## orthorhombic TaNbMoP3 in Amm2, (010)-oriented surface, 4.9 Å thick film
r²SCAN+SOC results
remark: doubtful: it includes the strain energy of another functional's geometry
surface energy: 2.35 J/m²

## Hf2TiMoN2 in Amm2, (010) surface, 7.5 Å film
HISS results
calculated band gap: 0.00 eV

## Sr2PtZn in P21/m, (010) surface, 4.4 Å film
DFT-PBEsol results
work function: 2.68 eV

## tetragonal Mg2MnAu9 in P4/mmm, neutral N interstitial defect (N_i), 24-atom supercell
hybrid DFT (HSE06) results
density of states within about 0.4 eV of the Fermi level: 0.247 states/eV per atom
spin polarisation near the Fermi level: -6.41 %
net spin moment of the cell: 9.486 μB
largest spin moment on one atom: 4.575 μB

## monoclinic Cu2HgSiS3Se in Cm, (010)-oriented surface, 7.8 Å thick film
r²SCAN+D3(BJ) results
ionization potential: 5.87 eV

## tetragonal FeGa4In in I4/mcm
vdW-DF2 results
density of states within about 0.4 eV of the Fermi level: 0.682 states/eV per atom
spin polarisation near the Fermi level: -38.02 %
largest spin moment on one atom: 1.889 μB

## tetragonal Au4Cu in I4/mmm, (001)-oriented surface, 9.7 Å thick film
DFT-PBEsol results
work function: 5.23 eV

## SiTe in C2, sheet, 1 layer
rVV10 results
cleavage energy: 0.34 J/m²